Task: estimate the HSE06 on r²SCAN+rVV10 geometries result for AlN (wurtzite), Gd content 16.7% of cation sites ((0001) film at -2% biaxial strain, one quasi-random Al40Gd8N48 cell, lowest unconstrained path found for polarization reversal in 48 formula units) (remark: not checked against measurements).
Answer: barrier height for polarization switching 67.9 meV per formula unit

Task: estimate the LDA result for polar orthorhombic (Pca2_1) HfO2, Mo on 12.5% of cation sites, compensating cation vacancies on 6.25% of cation sites (stress-free, one quasi-random Hf26Mo4O64 cell, uniform polarization reversal with oxygen crossing the cation planes, through Pbcm) (remark: not checked against measurements).
Answer: barrier height for polarization switching 126.3 meV per formula unit, energy of the polarization-reversed state with respect to the starting state, for a fixed dopant arrangement 2.5 meV per formula unit and c-axis spontaneous polarization, half the polarization change on switching 72.7 μC/cm²

Q: What does PBEsol give for Mg,O-codoped wurtzite GaN with 2.08% of the cation sites occupied by Mg and 2.08% of the anion sites by O (stress-free, one quasi-random Ga47MgN47O cell, uniform polarization reversal through the layered hexagonal structure) (remark: not checked against measurements)?
A: The barrier height for polarization switching is 447.0 meV per formula unit and the energy of the polarization-reversed state with respect to the starting state, for a fixed dopant arrangement is 0.0 meV per formula unit.

Task: estimate the r²SCAN+rVV10 result for (Mg, Sn)-codoped w-AlN with Mg on 12.5% and Sn on 12.5% of cation sites (stress-free, one quasi-random Al36Mg6Sn6N48 cell, lowest unconstrained path found for polarization reversal in 48 formula units) (remark: not checked against measurements).
Answer: barrier height for polarization switching 75.4 meV per formula unit

Task: estimate the HSE06 on r²SCAN+rVV10 geometries result for germanium-doped Hf0.5Zr0.5O2 in the polar Pca2_1 phase, Ge on 6.25% of cation sites ((111) film at +2% biaxial strain, one quasi-random Hf15Zr15Ge2O64 cell, uniform polarization reversal with the polar and spacer layers swapping roles) (remark: not checked against measurements; may be too low, as this method's own top may lie elsewhere; another path to the same state is lower).
Answer: barrier height for polarization switching 1.9 meV per formula unit

Q: What does HSE06 on r²SCAN+rVV10 geometries give for AlN (wurtzite), Ga content 66.7% of cation sites (stress-free, one quasi-random Ga32Al16N48 cell, lowest unconstrained path found for polarization reversal in 48 formula units) (remark: not checked against measurements)?
A: The barrier height for polarization switching is 104.9 meV per formula unit.

Q: What does r2SCAN give for polar orthorhombic (Pca21) Hf0.5Zr0.5O2 with Y on 12.5% of the cation sites and Nb on 12.5% of the cation sites (stress-free, one quasi-random Hf12Zr12Y4Nb4O64 cell, uniform polarization reversal through the tetragonal structure) (remark: not checked against measurements)?
A: The barrier height for polarization switching is 31.1 meV per formula unit, the energy of the polarization-reversed state with respect to the starting state, for a fixed dopant arrangement is -4.1 meV per formula unit and the c-axis spontaneous polarization, half the polarization change on switching is 50.2 μC/cm².

Q: What does HSE06 on r²SCAN+rVV10 geometries give for polar orthorhombic (Pca2_1) Hf0.5Zr0.5O2, Nb on 12.5% of cation sites, compensating cation vacancies on 3.12% of cation sites (stress-free, one quasi-random Zr14Hf13Nb4O64 cell, uniform polarization reversal with the polar and spacer layers swapping roles) (remark: not checked against measurements; the band's highest image may be no saddle)?
A: The barrier height for polarization switching is 45.3 meV per formula unit.

Task: estimate the LDA result for Hf0.5Zr0.5O2:(Y,Ta) in the polar Pca2₁ phase, on 3.12% and 3.12% of cation sites respectively (stress-free, one quasi-random Hf15Zr15YTaO64 cell, uniform polarization reversal with oxygen crossing the cation planes, through Pbcm) (remark: not checked against measurements).
Answer: barrier height for polarization switching 145.4 meV per formula unit, energy of the polarization-reversed state with respect to the starting state, for a fixed dopant arrangement 0.4 meV per formula unit and c-axis spontaneous polarization, half the polarization change on switching 66.8 μC/cm²

Q: What does LDA give for wurtzite AlN with Sc on 25% of the cation sites, with the dopants filling adjacent basal planes in turn (stress-free, Al36Sc12N48 cell, uniform polarization reversal through the layered hexagonal structure) (remark: not checked against measurements)?
A: The barrier height for polarization switching is 114.0 meV per formula unit and the energy of the polarization-reversed state with respect to the starting state, for a fixed dopant arrangement is -0.3 meV per formula unit.

Task: estimate the HSE06 on r²SCAN+rVV10 geometries result for polar orthorhombic (Pca21) Hf0.5Zr0.5O2 with Al on 6.25% of the cation sites and compensating vacancies on 1.56% of the O sites ((111) film at -1% biaxial strain, one quasi-random Hf15Zr15Al2O63 cell, uniform polarization reversal with oxygen crossing the cation planes, through Pbcm) (remark: not checked against measurements).
Answer: barrier height for polarization switching 163.5 meV per formula unit

Task: estimate the HSE06 on r²SCAN+rVV10 geometries result for ZnO (wurtzite), Mg content 16.7% of cation sites ((0001) film at -2% biaxial strain, one quasi-random Zn40Mg8O48 cell, uniform polarization reversal through the layered hexagonal structure) (remark: not checked against measurements).
Answer: barrier height for polarization switching 363.0 meV per formula unit